Calculated properties

arsenic dioxide (AsO2) [C2/c, no. 15] by SCAN+rVV10 → theoretical lowest direct band-gap energy E_dir 2.552 eV
VTiGe [P-62m, no. 189] by PBEsol → E_form -0.4 eV atom⁻¹